Calculated properties

Q: What does HSE06 on r²SCAN geometries give for a Ga atom (bonded to 4 O; 3.37 Å from the defect) at interstitial H (charge -1; as a hydroxyl; nearest metals Zn at 2.3 Å, In at 2.5 Å, In at 2.6 Å, In at 2.7 Å and In at 2.9 Å) in a-InGaZnO4 obtained at a quenching rate of 270 K ps⁻¹ (remark: such values missed their lab check; a learned potential made the glass; metals trap two of the electrons, and in HSE06 such forms are almost never as stable as charge +1)?
A: The C_Q(⁷¹Ga) is 12.6 MHz.